DFT results

[PBEsol] orthorhombic perovskite YInO3: bulk elastic modulus = 157 GPa